We ran DFT-LDA on a neutral Cd vacancy in a sheet of CdI2 (36-atom cell, I-rich) and found that its ΔE<sub>f</sub> is 0.60 eV.
We ran r2SCAN+rVV10 on Ag incorporated on the Mo sublattice in tetragonal TiNbMo<sub>2</sub> [P4/mmm] (substitution level 1/16) and found that its near-Fermi-level density of states (DOS, window half-width ≈ 0.4 eV) is 1.028 states/eV per atom.
When a neutral Cu vacancy (next to 1 Au, 1 Cu and 6 Sn) in monoclinic Au<sub>2</sub>Cu<sub>3</sub>InSn<sub>6</sub> [Cm] (36 atoms per supercell) is calculated with r2SCAN meta-GGA, the near-Fermi-level density of states (DOS, window half-width ≈ 0.4 eV) is 0.347 states/eV per atom.
When a (101)-oriented surface of tetragonal TiNb<sub>2</sub> [I4/mmm] (12.4 Å thick) is calculated with HSE06 hybrid DFT, the near-Fermi-level density of states (DOS, window half-width ≈ 0.2 eV) is 0.893 states/eV per atom.
We ran DFT (PBEsol) on tetragonal Ta<sub>4</sub>VMo [I4/mmm] and found that its cell volume per atom is 16.5 Å^3/atom.
When a (010)-oriented surface of monoclinic ordered Cd<sub>0.5</sub>Zn<sub>0.5</sub>S [Cm] (5.9 Å thick) is calculated with PBEsol+D3 (remark: doubtful: it includes the strain energy of another functional's geometry), the γ<sub>surf</sub> is 0.74 J/m2.
We ran HSE06 hybrid DFT on a (10-10)-oriented surface of hexagonal Y<sub>3</sub>AuAl<sub>3</sub>Si<sub>2</sub> [P-62m] (6.0 Å thick) (remark: doubtful: it includes the strain energy of another functional's geometry) and found that its γ<sub>surf</sub> is 1.17 J/m2.
We ran HSE06 hybrid DFT on Pb substituting for Si in wadsleyite (Mg2SiO4) [Imma] (1 in 8) and found that its substitution energy E<sub>sub</sub> is 7.37 eV.